Within DFT-r2SCAN, Ge hopping between interstitial positions in zinc-blende gallium(III) phosphide (path: the lowest for long-range travel, charge +2) (remark: a rival form or path lies close; it may have changed its form; not checked against measurements) is found to have a minimum hopping barrier among orientations at ε_biaxial = +2% in the (001) plane of 1.127 eV. Within DFT-r2SCAN, H migration by the interstitial mechanism in cubic Sc2O3 (Ia-3) (path: the lowest for long-range travel, charge -1) (remark: a rival form or path lies close; it may have changed its form; not checked against measurements) is found to have a minimum hopping barrier among orientations at ε_biaxial = +2% in the (001) plane of 1.363 eV.